Calculated properties

| Formula | Case | Theory | Remark | Bader charge of Hf (ground state) [e] | Bader charge of Hf (with the core hole, counting its charge) [e] |
|---|---|---|---|---|---|
| a-HfO₂ with OH coverage of 6.7 nm⁻² | surface Hf atom (bonded to 6 O, and to C of the adsorbate; 3.2 Å below the adsorbate-free surface's top heavy atom) beside intact adsorbed 1,3-dimethylimidazol-2-ylidene, adsorbate coverage of 0.84 per nm² | r²SCAN on r²SCAN+rVV10 geometries | one small patch, and a learned potential made the glass | 2.62 | 2.74 |